Computed values

1. fluorinated monoclinic HfO2(-111), with 18.3 F per nm², O atom (bonded to H and C; donating an H bond to F) of intact adsorbed EtCOOH, coverage 0.76 per nm²: r²SCAN ΔSCF on r²SCAN+rVV10 geometries (remark: its lab check passed, but had no case like this; the surface is metastable, as it has a lower form; a bond of the surface opens) O 1s core ionization energy (relative to the vacuum level of the surface with no adsorbate, calibrated using one experimental peak) 540.42 eV, O 1s CLS relative to the substrate component 2.58 eV, O 1s BE shift from the substrate line (initial-state part only) 0.95 eV, relaxation contribution to the O 1s chemical shift with respect to the substrate peak 1.63 eV
2. amorphous SiO2 slab with 2.1 –OSiMe3/nm² and 2.1 OH/nm² on its surface, O atom (in O3; bonded to O, and to Si of the surface) of reacted O3 (turned into CH3O3 (with CH3 from the slab, on Si)), 0.69 nm⁻² coverage: HSE06 ΔSCF on r²SCAN+rVV10 geometries (remark: its lab check passed, but had no case like this; one small patch, and a learned potential made the glass; the surface is metastable, as it has a lower form; other products may be lower) O 1s core ionization energy (relative to the vacuum level of the surface with no adsorbate, calibrated using one experimental peak) 537.63 eV, O 1s CLS relative to the substrate component 0.09 eV
3. clean m-ZrO2(-111), surface O atom (bonded to 2 Zr, and to B of the adsorbate; level with the adsorbate-free surface's top heavy atom) beside intact adsorbed BCl3, 0.75 nm⁻² coverage: r²SCAN ΔSCF on r²SCAN+rVV10 geometries (remark: its lab check passed, but had no case like this) O 1s core ionization energy (relative to the vacuum level of the surface with no adsorbate, calibrated using one experimental peak) 535.97 eV, O 1s CLS relative to the substrate component 0.82 eV, O 1s BE shift from the substrate line (initial-state part only) -0.02 eV, relaxation contribution to the O 1s chemical shift with respect to the substrate peak 0.84 eV
4. hydroxylated hexagonal La2O3(0001), with 10.0 OH per nm², surface O atom (bonded to O and 5 La; 3.5 Å below the adsorbate-free surface's top heavy atom) beside reacted XeF2 (split into Xe (with no bond to the surface) and 2 × F (on La)), coverage 0.83 per nm²: PBEsol ΔSCF on r²SCAN+rVV10 geometries (remark: its lab check passed, but had no case like this; one of several forms of this termination; the surface is metastable, as it has a lower form; other products may be lower; a little less sure, as it converged slowly) O 1s core ionization energy (relative to the vacuum level of the surface with no adsorbate, calibrated using one experimental peak) 535.32 eV
5. bare a-Al2O3 surface, surface O atom (bonded to 3 Al; 1.3 Å below the adsorbate-free surface's top heavy atom) beside intact adsorbed RuCp2, 0.90 nm⁻² coverage: PBEsol ΔSCF on r²SCAN+rVV10 geometries (remark: its lab check passed, but had no case like this; one small patch, and a learned potential made the glass; a bond of the surface opens) O 1s core ionization energy (relative to the vacuum level of the surface with no adsorbate, calibrated using one experimental peak) 537.15 eV, O 1s CLS relative to the substrate component 0.26 eV